First-principles data

1. Y2Sn3Si (C2221): HISS (remark: doubtful: the cell and its end members may not have kept one structure) ΔH_mix relative to YSi2 (I41/amd) and YSn2 (I41/amd) 63.83 meV/atom
2. Si1 Sn1 Y1 (Fdd2): PBEsol (remark: doubtful: the cell and its end members may not have kept one structure) ΔH_mix relative to YSi2 (I41/amd) and YSn2 (I41/amd) 77.78 meV/atom